* GeBiTe3 (P-31m, #162): HSE06+D3(BJ) theoretical bandgap energy 0.77 eV
* LiBSe2 (I-42d, #122), uniaxially strained by -0.5% along [001]: hybrid DFT (HSE06) theoretical bandgap energy 2.82 eV
* K5AuO2Se (P4/mmm): DFT (r2SCAN) theoretical bandgap energy 1.67 eV
* C10H24P2O4 (C2/m, #12), pressure: 2 GPa: rev-vdW-DF2 theoretical bandgap energy 3.35 eV